Computed values

Compound  Space group  Functional  Result
FeSb2O6  P42/mnm, tetragonal  r2SCAN+U  Fe RMS displacement per axis at 0 K 0.039 Å; Sb RMS displacement per axis at 0 K 0.028 Å; O RMS displacement per axis at 0 K 0.053 Å
Na2Co(HPO3)2  P212121, orthorhombic  r2SCAN+U  Na RMS displacement per axis at 0 K 0.071 Å; Co RMS displacement per axis at 0 K 0.043 Å; H RMS displacement per axis at 0 K 0.129 Å; P RMS displacement per axis at 0 K 0.045 Å; O RMS displacement per axis at 0 K 0.065 Å
C4H14F2N2O10P2U2  P-1, triclinic  r2SCAN+rVV10  F RMS displacement per axis at 0 K 0.067 Å
CsGa3(SeO3)2F6  P63mc, hexagonal  r²SCAN  Cs RMS displacement per axis at 0 K 0.050 Å; Ga RMS displacement per axis at 0 K 0.039 Å; Se RMS displacement per axis at 0 K 0.039 Å; O RMS displacement per axis at 0 K 0.062 Å; F RMS displacement per axis at 0 K 0.063 Å